Crystal, Symmetry, System, Method, Remark, Result
gold, Im-3m, "(001) slab, film 5.0 angstroms in thickness", revPBE, -, electronic density of states near the Fermi level (within about 0.2 eV) 0.270 states/eV per atom
Ag2Al3, -, "(001)-oriented slab, thickness t ≈ 10 Å (ordered-cell indices), In substitution at the outermost Al sites", revPBE, doubtful, electronic density of states near the Fermi level (within about 0.2 eV) 0.371 states/eV per atom
Si4C3Ge, Cm, -, DFT (PBE), -, electronic density of states near the Fermi level (within about 0.2 eV) 0.136 states/eV per atom
RhCo2, P-3m1, -, DFT (PBE), -, electronic density of states near the Fermi level (within about 0.2 eV) 1.253 states/eV per atom; average electron speed at the Fermi level 3.158 10⁵ m/s; spin polarisation of the electronic states near the Fermi level -46.04 %; arithmetic mean of the Voigt and Reuss shear moduli 108.7 GPa; polycrystalline Young's modulus (Hill) 279.2 GPa; C11 398.2 GPa
CoTi, Pm-3m, -, DFT (LDA), doubtful, electronic density of states near the Fermi level (within about 0.2 eV) 1.299 states/eV per atom; average electron speed at the Fermi level 3.389 10⁵ m/s
MgHg2, -, "(001)-oriented slab, thickness t ≈ 14 Å (ordered-cell indices), Cd substitution at the outermost Hg sites", vdW-DF-C09, -, electronic density of states near the Fermi level (within about 0.2 eV) 0.364 states/eV per atom
MnBi, P63/mmc, "(11-20) surface, 8.3 Å film", DFT (LDA), doubtful, electronic density of states near the Fermi level (within about 0.2 eV) 0.658 states/eV per atom
CoWP, Pnma, "(010) surface, 5.6 Å film", DFT (PBEsol), -, electronic density of states near the Fermi level (within about 0.2 eV) 0.940 states/eV per atom
HfTiN2, P4/mmm, -, DFT (PBE), -, electronic density of states near the Fermi level (within about 0.2 eV) 0.396 states/eV per atom; average electron speed at the Fermi level 7.548 10⁵ m/s
IrGe, Pnma, "(001) surface, 12.5 Å film", DFT (r2SCAN), "doubtful: the average over energy may be far from the value at the Fermi level itself, and can even change the other way", electronic density of states near the Fermi level (within about 0.2 eV) 0.375 states/eV per atom
C1b NiMnSb, -, "(110) slab, film 6.3 angstroms in thickness", DFT (PBEsol), doubtful, electronic density of states near the Fermi level (within about 0.2 eV) 0.376 states/eV per atom
Ag2CuSn, P21/m, -, DFT (r2SCAN), -, electronic density of states near the Fermi level (within about 0.2 eV) 0.236 states/eV per atom
CuBiOTe, P4/nmm, "(100) slab, film 6.0 angstroms in thickness", PBE+D3(BJ), doubtful, electronic density of states near the Fermi level (within about 0.2 eV) 0.134 states/eV per atom
elemental tantalum, Im-3m, "(110) slab, film 7.0 angstroms in thickness", DFT (PBEsol), -, electronic density of states near the Fermi level (within about 0.2 eV) 1.269 states/eV per atom
WC-type niobium(III) nitride, -, "(11-20) slab, film 4.4 angstroms in thickness", PBE+SOC, -, electronic density of states near the Fermi level (within about 0.2 eV) 0.776 states/eV per atom
Ti3Co2NiSi3, Amm2, -, DFT (PBE), -, electronic density of states near the Fermi level (within about 0.2 eV) 0.781 states/eV per atom; arithmetic mean of the Voigt and Reuss shear moduli 101.9 GPa; polycrystalline Young's modulus (Hill) 257.6 GPa
PdCuSn2, Pnnm, "(010) slab, film 3.5 angstroms in thickness", RPBE, doubtful, electronic density of states near the Fermi level (within about 0.2 eV) 0.465 states/eV per atom
GeSi4C, Imm2, "(010) slab, film 5.5 angstroms in thickness", DFT (r2SCAN), -, electronic density of states near the Fermi level (within about 0.2 eV) 0.308 states/eV per atom
B2 nickel monoaluminide, -, "(110) slab, film 6.1 angstroms in thickness", DFT (PBEsol), -, electronic density of states near the Fermi level (within about 0.2 eV) 0.531 states/eV per atom
AgCdSb3, I4mm, -, DFT (PBE), -, electronic density of states near the Fermi level (within about 0.2 eV) 0.458 states/eV per atom
Pb2CGe, P6_3mc, "(10-10) slab, film 10.7 angstroms in thickness", DFT (PBEsol), -, electronic density of states near the Fermi level (within about 0.2 eV) 0.400 states/eV per atom
PtNi3, -, "(111)-oriented slab, ~8 Å thick, outermost Pt replaced by Mn", DFT (PBE), -, electronic density of states near the Fermi level (within about 0.2 eV) 1.275 states/eV per atom; spin polarisation of the electronic states near the Fermi level -67.95 %; maximum spin magnetic moment on a single atom 3.721 μB
NbWS2Se2, Cm, -, r2SCAN+D3(BJ)-ATM, -, electronic density of states near the Fermi level (within about 0.2 eV) 0.454 states/eV per atom
dinickel boride, I4/mcm, "(101) slab, film 4.8 angstroms in thickness", DFT (PBE), doubtful, electronic density of states near the Fermi level (within about 0.2 eV) 0.538 states/eV per atom
TiSi, -, "(100) film, about 10 Å thick, with Cu for the outermost Si", DFT (PBE), -, electronic density of states near the Fermi level (within about 0.2 eV) 0.787 states/eV per atom; spin polarisation of the electronic states near the Fermi level 23.27 %; maximum spin magnetic moment on a single atom 0.515 μB
RuRh, P-6m2, "(11-20) surface, 6.7 Å film", DFT (PBEsol), -, electronic density of states near the Fermi level (within about 0.2 eV) 1.502 states/eV per atom
ZrNbC2, R-3m, "(11-20) slab, film 4.8 angstroms in thickness", DFT (PBE), -, electronic density of states near the Fermi level (within about 0.2 eV) 0.533 states/eV per atom
RhO2, P42/mnm, -, DFT (LDA), -, electronic density of states near the Fermi level (within about 0.2 eV) 0.617 states/eV per atom
manganese monoarsenide, Pnma, "(100) slab, film 10.8 angstroms in thickness", DFT (PBE), -, electronic density of states near the Fermi level (within about 0.2 eV) 0.528 states/eV per atom; spin polarisation of the electronic states near the Fermi level -28.97 %; maximum spin magnetic moment on a single atom 3.178 μB
HfTi3, P6_3/mmc, "(0001) slab, film 9.3 angstroms in thickness", DFT (PBEsol), -, electronic density of states near the Fermi level (within about 0.2 eV) 1.572 states/eV per atom
manganese distannide, I4/mcm, "(101) slab, film 10.3 angstroms in thickness", DFT (LDA), -, electronic density of states near the Fermi level (within about 0.2 eV) 0.703 states/eV per atom; spin polarisation of the electronic states near the Fermi level -21.12 %; maximum spin magnetic moment on a single atom 2.571 μB
WRh3, P6_3/mmc, "(0001) slab, film 4.3 angstroms in thickness", BLYP, -, electronic density of states near the Fermi level (within about 0.2 eV) 1.313 states/eV per atom